DFT results

[hybrid DFT (HSE06)] hexagonal ZrS in P63/mmc, no. 194: theoretical electronic band gap = 0.0 eV [measured: ZrS (NaCl type, Fm-3m): band gap = 0 eV (a metal, no gap)]
[r2SCAN+U+rVV10] K3AgMnCl6 in R-3c: magnetization M = 0.0 μB/atom